Computed values

We ran r2SCAN on Ba3FeWN5 (P-1, No. 2) and found that its volume is 20 Å³/atom.
When Zr3PtB3 (C2/m, No. 12) is calculated with r2SCAN, the density is 8.52 g/cm³, the energy above competing phases is 68 meV/atom, the cohesive energy is 6.87 eV/atom and the states at Fermi level is 0.38 per eV per atom.
We ran r2SCAN on AgGaSiO5 (P1, No. 1) and found that its net magnetic moment is 0.0 μB/atom.
When Mg3V2O5 (R-3m, No. 166) is calculated with r2SCAN+U, the formation energy is -2.7 eV/atom.
We ran r2SCAN+U+rVV10 on BiNi2AlO6 (Pna21, No. 33) and found that its volume is 11 Å³/atom.
We ran r2SCAN+rVV10 on AgMn2AlTe4 (I-42m, No. 121) and found that its density is 5.14 g/cm³, its energy above competing phases is 12 meV/atom and its cohesive energy is 3.45 eV/atom.
When Co8BeAl5 (Cmmm) is calculated with r2SCAN, the volume is 11 Å³/atom.
We ran r2SCAN on scheelite-type YPO4 and found that its electronic permittivity by r2SCAN is 3.40.
When YPtSb (F-43m, No. 216) is calculated with r2SCAN+rVV10, the density is 9.55 g/cm³ and the cohesive energy is 5.76 eV/atom.
When Ni3HfO5 (P21/c, No. 14) is calculated with r2SCAN+U, the volume is 11 Å³/atom.
We ran r2SCAN+U on CoVO3 (P-1, No. 2) and found that its density is 5.21 g/cm³ and its energy above competing phases is 15 meV/atom.
When Nb3P4 (R-3m, No. 166) is calculated with r2SCAN+rVV10, the net magnetic moment is 0.0 μB/atom.
When Au2RuTe3 (Pm) is calculated with r2SCAN+rVV10, the formation energy is -0.2 eV/atom.
We ran r2SCAN+rVV10 on Ge5Te3 (C2/m) and found that its net magnetic moment is 0.0 μB/atom.
When YCoMnO5 (P-1, No. 2) is calculated with r2SCAN+U (remark: the magnetic order is undecided), the net magnetic moment is 0.4 μB/atom.
We ran HSE06 on MnAl2O5 (Cmcm, No. 63) and found that its calculated band gap is 2.8 eV.
We ran r2SCAN on Li3MnO4 (Pmn21) and found that its bulk modulus is 71 GPa.
We ran r2SCAN+rVV10 on FeIn2Se3S (P1, No. 1) and found that its calculated least direct gap is 0.30 eV.
We ran r2SCAN on HfMoFe4Ga2 (P4/mmm, No. 123) and found that its volume is 14 Å³/atom.
When MnFeSe2I (P21/c, No. 14) is calculated with r2SCAN+rVV10, the volume is 25 Å³/atom.
We ran r2SCAN on Mg2IrO4 (Imma, No. 74) and found that its volume is 11 Å³/atom.
When TlMg2OsO6 (C2, No. 5) is calculated with PBE0, the largest atomic moment is 1.36 μB, the magnetisation is 0.00 T and the lead of parallel spins over the best other order is -53 meV per magnetic atom.
When Mn2RhGe (I-4m2, No. 119) is calculated with r2SCAN, the density is 8.49 g/cm³, the energy above competing phases is 22 meV/atom, the cohesive energy is 4.34 eV/atom and the states at Fermi level is 0.41 per eV per atom.
When BeAl2VO6 (Pnma, No. 62) is calculated with r2SCAN+U, the formation energy is -3.0 eV/atom.
We ran PBEsol on the (011) surface of Zr9CoPd9Pb8Bi (Imm2) and found that its surface energy is 1.5 J/m2.
When Ba3BiSnO4 (Pmmn, No. 59) is calculated with r2SCAN, the net magnetic moment is 0.0 μB/atom.
We ran PBEsol+DMFT at 600 K with a fixed double counting on HfCrAs (P-62m, No. 189) (double counting: fixed, bands: pbesol, kelvin: 600) and found that its magnetic ions' share of the states at the poorer edge of the gap by DMFT, taken as 0 if there is no gap or a wide band sets it is 0.00 %.
When Cs4AgCu(HF2)F7 (Pmmm, No. 47) is calculated with r2SCAN+U+rVV10 (remark: not an altermagnet), the spin polarisation of a current along its best direction is 0.00 %, the largest altermagnetic splitting is 0.00 eV and the mean altermagnetic splitting is 0.000 eV.
When the (20-21) surface of WRe2C2 (P63/mmc) is calculated with r2SCAN, the work function is 5.1 eV.
We ran r2SCAN+U on Cu3WO5 (Amm2, No. 38) and found that its density is 6.58 g/cm³ and its energy above competing phases is 73 meV/atom.
When Mn2TiO6 (Pmn21, No. 31) is calculated with r2SCAN, the shear modulus is 91 GPa and the Young's modulus is 234 GPa.
We ran r2SCAN+rVV10 on Ag2BiGeO5 (P-1) and found that its density is 7.98 g/cm³, its energy above competing phases is 28 meV/atom and its cohesive energy is 4.09 eV/atom.